At the r²SCAN level, WFe14Al (No. 123) shows an atomic volume of 12.0 Å³ per atom.
According to AFQMC on cohesion (with the RPA's size correction), Mg2GeO4 (Fd-3m) has an AFQMC cohesive energy of 5.246 eV per atom and a relative correlation contribution to the cohesive energy of 35 %.